GaAl₅N₆ [R3, rhombohedral], Mg substituting for Al (Mg_{Al}) (site 3 of 3), 1/20 substitution; DFT (PBE); substitution energy 3.32 eV
ordered SnS₁.₅Te₀.₅ [Ima2, orthorhombic], Cl substituting for S (Cl_{S}) (site 1 of 2), 1/12 substitution; r2SCAN+D3(BJ) (remark: doubtful: it includes the strain energy of another functional's geometry); substitution energy -0.55 eV
AgAl₅ [P2/m, monoclinic], Ti substituting for Al (Ti_{Al}) (next to 1 Ag and 11 Al), 1/30 substitution; DFT-LDA (remark: doubtful); substitution energy -0.92 eV
Au₂AgSn [P6̄m2, hexagonal], Pb substituting for Sn (Pb_{Sn}), 1/8 substitution; DFT-LDA; substitution energy 0.33 eV
CoB [Pnma, orthorhombic], Mn substituting for Co (Mn_{Co}), 1/16 substitution; DFT (r2SCAN) (remark: doubtful: it includes the strain energy of another functional's geometry); substitution energy 0.31 eV
CuS2 [Pa-3], Mn substituting for Cu, 1 in 8; DFT-LDA (remark: doubtful: it includes the strain energy of another functional's geometry); substitution energy -1.25 eV
ordered InTe₀.₂₅Se₀.₅S₀.₂₅ [P3m1, trigonal], Zn substituting for In (Zn_{In}) (site 1 of 4), 1/16 substitution; PBE+D3(BJ); substitution energy 0.57 eV
Pt₆GaSn [P4/mmm, tetragonal], In substituting for Sn (In_{Sn}), 1/4 substitution; optB88-vdW (remark: doubtful: it includes the strain energy of another functional's geometry); substitution energy 0.00 eV
Zr₂W₂C₃ [R3m, rhombohedral], B substituting for C (B_{C}) (site 2 of 3), 1/12 substitution; PET-MAD-S 1.6 (machine-learned potential); substitution energy 0.32 eV
ZnS [R3m, rhombohedral], As substituting for S (As_{S}) (site 1 of 3), 1/12 substitution; DFT-LDA; substitution energy 2.65 eV
MgO, F substituting for O (F_{O}), 1/16 substitution; DFT (PBEsol); substitution energy 2.73 eV
Sb₂S₃ [R3̄m, rhombohedral], As substituting for S (As_{S}) (3-fold site), 1/21 substitution; rev-vdW-DF2; substitution energy 1.12 eV
SrTiO₃ [P4/mmm, tetragonal], Bi substituting for Ti (Bi_{Ti}), -0.75% (001) epitaxial strain, dopant fraction 1/8; optB88-vdW (remark: doubtful: it includes the strain energy of another functional's geometry); substitution energy 9.93 eV
GaAlAsSb [Pmm2], Te substituting for Sb, under -3% of biaxial strain in the (001) plane ({001} on the underlying tetragonal axes), 1 in 8; DFT-LDA (remark: doubtful: it includes the strain energy of another functional's geometry); substitution energy 0.20 eV
ordered BaZr₀.₅Ti₀.₅O₃ [P4mm, tetragonal], Sn substituting for Ti (Sn_{Ti}), 1/4 substitution; PET-OMat-S (machine-learned potential); substitution energy 4.50 eV
ordered In₀.₂₅Ga₀.₂₅Al₀.₅P [Pm, monoclinic], Hg substituting for In (Hg_{In}), 1/4 substitution; PET-OMat-S+D3(BJ) (machine-learned potential); substitution energy 1.28 eV